Computed values

## OH-terminated m-HfO₂(001) (7.6 bridging OH nm⁻²), surface Hf atom (bonded to 6 O, and to O of the adsorbate; 1.1 Å below the adsorbate-free surface's top heavy atom; one of 2 alike) beside intact adsorbed CO2, adsorbed at a surface density of 0.95 × 10¹⁴ per cm²
PBEsol ΔSCF on r2SCAN+rVV10 geometries results
remark: its lab check passed, but had no case like this; its calibration, in a metal, may not carry over; a bond of the surface opens; less sure for a transition metal in a compound
Hf 4f7/2 binding energy (referenced to the vacuum level of the adsorbate-free surface, calibrated to one measured line): 21.20 eV